Computed values

When a Hf atom (in ClH4HfN2; bonded to 2 N and Cl, and to 4 N of the surface) of the adsorbed product of the step N-HfCl2(NH2)* + NH3 → N-HfCl(NH2)2* + HCl (earlier: HfCl4 binds at N-H and loses Cl as HCl, then NH3 replaces the grafted group's Cl with NH2, releasing HCl) on β-Si3N4(0001) with 6.0 NH2 and 6.0 NH per nm² (coverage 0.67 per nm²) is calculated with r2SCAN+rVV10 (remark: the product may have lower forms), the shortest Hf–N bond length is 2.08 angstrom, the distance from Hf to its farthest bonded N neighbor is 2.13 angstrom, the r(Hf-Cl) is 2.56 angstrom, the closest Hf–N contact distance to the surface is 2.15 angstrom, the d_max(Hf–N) to the surface is 2.61 angstrom and the vertical distance above the highest heavy atom of the adsorbate-free surface is 0.7 angstrom.